Simulation summary

Formula	Space group	Case	Method	Result
trigonal CaSbAsO6	P312, trigonal	-	MACE-MPA-0 (machine-learned potential)	lowest optical phonon at the zone centre (negative if imaginary) 159.1 cm⁻¹
monoclinic InBiSb2S3Te3	Cm, monoclinic	Cm order with 100% unlike pairs	PBE0	onset of strong absorption (10 per μm) 1.914 eV; reflectance at 589 nm 50.57 %; extinction coefficient at 589 nm 1.336; refractive index at 193 nm 1.161; extinction coefficient at 193 nm 1.817
rhombohedral Cu7S5SeTe	R3m, rhombohedral	-	PBEsol	density of states within about 0.4 eV of the Fermi level 0.741 states/eV per atom
Fe7Pt	Cmmm	-	PBEsol	net magnetic moment 2.06 μB per atom